Simulation summary

[r2SCAN] a regular Si-Si bond with added NH near the interface of SiO2 on Si0.5Ge0.5(001) strained to Si, 1.6 Å into the Si0.5Ge0.5 from interface 1 (remark: one site in one model; a lower structure may be missing; not checked against measurements): passivation energy relative to molecular N2 and H2, E_F at Si0.5Ge0.5 mid-gap, negative when exothermic = -1.41 eV, passivation reaction energy (negative if exothermic) from NH3, releasing H2 (Fermi level at mid-gap of Si0.5Ge0.5) = -0.42 eV